At the r2SCAN+rVV10 with HSE06 band edges level, ZnO(10-10) contacted by Zr2Si(101) (remark: this method failed a lab check: a barrier's change between two metals on one substrate) shows an electron barrier of -0.13 eV and a hole barrier of 2.66 eV.
At the r2SCAN with hybrid band edges level, amorphous Ga2O3 on 4H-SiC (remark: a learned potential made the glass; this method failed a lab check: barrier for electrons) shows an electron barrier of -1.006 eV. Experimentally, the interface of SiC with Ga2O3 (amorphous) has a conduction band offset of 0.89 eV (SiC's edge is the higher, amorphous Ga2O3 with 6H-SiC, by PVD, XPS Kraut method).
At the r2SCAN with HSE06 band edges level, Pt3Sn/3C-SiC(110) (remark: this method failed its lab check) shows an electron barrier of 0.39 eV and a hole barrier of 1.83 eV.
According to r2SCAN+rVV10, Pm-3m ThTe(110) on Pnma YF3(010) has a shortest distance across of 2.25 Å and an interface dipole of 0.18 eV.
According to r²SCAN, Y/GaN(000-1) has an interface energy of -3.32 J/m².
At the r²SCAN level, TiSi/3C-SiC(110) shows an interface energy of 2.59 J/m².
At the r2SCAN+rVV10 with HSE06 band edges level, GdGaO3(100) grown on Gd2O3(110) (remark: 4f levels left out) shows a valence offset (film less substrate) of -0.75 eV and a conduction offset (film less substrate) of -0.31 eV.
According to r2SCAN+rVV10, a β-MoTe2(001)/GaAs(110) stack (remark: this method failed a lab check: work of separation) has a work of separation of 0.23 J/m².
At the r2SCAN+rVV10 with HSE06 band edges level, LaYO3(110) grown on hexagonal MoTe2(0001) shows a valence offset (film less substrate) of -1.04 eV and a conduction offset (film less substrate) of 4.11 eV.
According to r2SCAN+rVV10 with HSE06 band edges, Na2Te(110) grown on AlN(10-10) has a valence offset (film less substrate) of 1.01 eV and a conduction offset (film less substrate) of -1.92 eV.
At the r2SCAN+rVV10 level, an Os(0001)/rhombohedral Al2O3(0001) stack (remark: this method failed a lab check: work of separation) shows a work of separation of 1.97 J/m².
According to r2SCAN+rVV10 with HSE06 band edges, SrAgP(0001) grown on BaAl2O4(0001) has a valence offset (film less substrate) of 4.27 eV and a conduction offset (film less substrate) of -0.42 eV.
According to r²SCAN, crystalline TiZrN2/a-HfSiO4, with 7 interfacial O atoms per nm² (remark: a learned potential made the glass) has a work function of the parted electrode of 4.563 eV.
According to r2SCAN+rVV10, a ZrW2(100)/HfTe3(001) stack has a work of separation of 2.51 J/m², a shortest distance across of 2.70 Å and a contact potential of -1.42 eV.
At the r²SCAN level, gallium occupying the germanium site at the interface of GeO2 grown on (001)-oriented germanium (areal density 1.55 × 10¹⁴ cm⁻²) (remark: energies inside the insulator are largely the cost of charging the slab; an idealized interface; this method failed its lab check) shows an energy relative to the main interface site (in place of Ge, in the interior of Ge) of 0.26 eV, an energy relative to the main interface site (in place of Ge, in the sixth atomic layer of Ge) of 0.22 eV, an energy relative to the main interface site (in place of Ge, in the third atomic layer of Ge) of 0.22 eV, an energy relative to the main interface site (in place of Ge, in the first atomic layer of Ge) of 0.00 eV and an energy relative to the main interface site (in place of Ge, in the interior of GeO2) of 1.60 eV.
According to r2SCAN+rVV10 with HSE06 band edges, Ge2As2Te5(0001) contacted by Ti2AlC(0001) (remark: this method failed a lab check: a barrier's change between two metals on one substrate) has an electron barrier of -0.06 eV and a hole barrier of 0.51 eV.
According to r2SCAN+rVV10 with HSE06 band edges, Tm2O2S(0001) contacted by Ca(111) (remark: this method failed a lab check: a barrier's change between two metals on one substrate; 4f levels left out) has an electron barrier of 0.40 eV and a hole barrier of 3.74 eV.
At the r²SCAN level, Y2Au on Ge(110) shows an interface energy of -0.92 J/m².
At the r2SCAN+rVV10 level, a RuAl(110)/SrP(10-10) stack (remark: this method failed a lab check: work of separation) shows a work of separation of 2.42 J/m².
At the r2SCAN+rVV10 with HSE06 band edges level, Sr3V2O8(0001) grown on SiC2N4(111) shows a valence offset (film less substrate) of -1.60 eV and a conduction offset (film less substrate) of -1.93 eV.
According to r²SCAN, Hf3Ti on amorphous HfSiO4 (remark: a learned potential made the glass) has a work function of the parted electrode of 3.452 eV and a unrelaxed work of separation of 3.311 J/m².
At the r2SCAN+rVV10 with HSE06 band edges level, single-layer MoTe2 supported on Sc(10-10) (remark: this method failed a lab check: a barrier's change between two contacts, against spectra) shows an electron barrier of 0.744 eV and a hole barrier of 0.632 eV.
According to r²SCAN, Rh3Pd/a-Al2O3 (remark: a learned potential made the glass; this method failed a lab check: effective work function on HfO₂) has an effective work function of 4.807 eV.
At the r2SCAN+rVV10 with HSE06 band edges level, I4/mmm Ba2ZrO4(001) on P-3m1 BaMg2Bi2(0001) shows a valence offset (film less substrate) of -4.10 eV and a conduction offset (film less substrate) of -0.06 eV.